Simulation summary

CaAuInGa [C2/m], (100) surface, 15.6 Å film
functional: HSE
density of states within about 0.2 eV of the Fermi level: 0.283 states/eV per atom

Ti₂HfSb [Cmcm], (010) face, 10.0 Å thick
functional: r²SCAN
density of states within about 0.2 eV of the Fermi level: 0.983 states/eV per atom

PdPtCo₃ [R3m], (11-20) face, 6.6 Å thick
functional: GGA-PBEsol
density of states within about 0.2 eV of the Fermi level: 1.132 states/eV per atom
spin polarisation near the Fermi level: -63.79 %
largest spin moment on one atom: 2.047 μB

BiNiIn [F-43m]
functional: LDA
density of states within about 0.2 eV of the Fermi level: 0.407 states/eV per atom
mean Fermi velocity: 7.772 10⁵ m/s
shear modulus (Hill average): 32.74 GPa
Young's modulus (Hill average): 88.22 GPa
elastic constant C11: 163.6 GPa
elastic constant C12: 62.49 GPa

ZnNi₄ [I4/m], (110) face, 7.8 Å thick
functional: GGA-PBEsol
density of states within about 0.2 eV of the Fermi level: 1.545 states/eV per atom
spin polarisation near the Fermi level: -66.85 %
largest spin moment on one atom: 0.489 μB

Cr2Co [I4/mmm], (101) surface, 9.4 Å film
functional: optB88-vdW
density of states within about 0.2 eV of the Fermi level: 1.268 states/eV per atom

MnTi₄Zr [C2/m], (110) face, 7.8 Å thick
functional: LDA
remark: doubtful: the cells may differ in a second way, such as a distortion that only some of them made, so their differences needn't come from the stated change
density of states within about 0.2 eV of the Fermi level: 1.490 states/eV per atom

AlAg₄ [I4/m], (101) face, 10.2 Å thick
functional: TASK
remark: doubtful
density of states within about 0.2 eV of the Fermi level: 0.300 states/eV per atom

Rh2Ge [Pnma], (100) surface, 8.1 Å film
functional: GGA-PBEsol
density of states within about 0.2 eV of the Fermi level: 0.822 states/eV per atom

Cu₃Si [P6₃/mmc]
functional: HSEsol
density of states within about 0.2 eV of the Fermi level: 0.207 states/eV per atom

Cu₂CoRuTi₄ [P4mm], (110) face, 6.5 Å thick
functional: r²SCAN
remark: doubtful
density of states within about 0.2 eV of the Fermi level: 0.817 states/eV per atom
spin polarisation near the Fermi level: -6.01 %
largest spin moment on one atom: 1.511 μB

AlNi₂Mg [P4/mmm], (110) face, 8.1 Å thick
functional: HSE
density of states within about 0.2 eV of the Fermi level: 0.433 states/eV per atom